Simulation summary

According to GGA-PBEsol, Ir$_2$Rh$_2$TaTiZn$_2$ (space group P$\bar{4}$m2) (periodic 2/2 multilayer) has a formation energy of -0.65 eV per atom.
According to LDA, AsGa$_4$P$_2$Sb (space group I$\bar{4}$) (remark: doubtful: it includes the strain energy of another functional's geometry) has a formation energy of -0.28 eV per atom.
According to GGA-PBEsol, CrHf$_2$Zn (space group P4/mmm) has a formation energy of -0.06 eV per atom.
According to r²SCAN, Pd$_2$ZnZr (space group P6$_3$/mmc) has a formation energy of -0.69 eV per atom.
At the MS0 level, BiGaS (space group C2/m) (remark: doubtful: it includes the strain energy of another functional's geometry) shows a formation energy of -0.32 eV per atom.
According to MACE-MPA-0 (machine-learned potential), Al$_2$CaPd$_4$Sr (space group Pmm2) (periodic 1/1 multilayer) has a formation energy of -0.76 eV per atom.
At the AM05 level, Y2SnGe (space group Amm2) (1 + 1 superlattice) (remark: doubtful: it includes the strain energy of another functional's geometry) shows a formation energy of -0.85 eV per atom.
At the r2SCAN+D3(BJ) level, Al$_2$Br$_2$SSe (space group Pm) shows a formation energy of -1.29 eV per atom.
At the GGA-PBEsol level, Te$_2$TiZr (space group P$\bar{6}$m2) (periodic 1/1 multilayer) shows a formation energy of -0.85 eV per atom.
According to MS2, TaNiPt (space group Amm2) (1 + 1 superlattice) (remark: doubtful: it includes the strain energy of another functional's geometry) has a formation energy of -0.48 eV per atom.
At the PET-OMat-S (machine-learned potential) level, Br$_3$I$_3$Rb$_2$Zr (space group R3m) (periodic 1/1 multilayer) shows a formation energy of -1.56 eV per atom.
At the r²SCAN level, C15 Laves phase TaV$_2$ shows a formation energy of -0.12 eV per atom.
According to r²SCAN, Sr₂AlInBi₄ (space group Pmma) (periodic 2/2 multilayer) has a formation energy of -0.40 eV per atom.
According to SevenNet-0 (machine-learned potential), BCCr$_4$ (space group P4/nbm) (periodic 1/1 multilayer) has a formation energy of -0.31 eV per atom.
At the r2SCAN+D4 level, orthorhombic Ga$_2$Se$_3$ shows a formation energy of -0.69 eV per atom. As measured, Ga2Se3 (phase not stated) has a formation enthalpy of -406 kJ/mol.
At the TPSS level, IrRuTi$_2$ (space group Fm$\bar{3}$m) (remark: doubtful: it includes the strain energy of another functional's geometry) shows a formation energy of -0.79 eV per atom.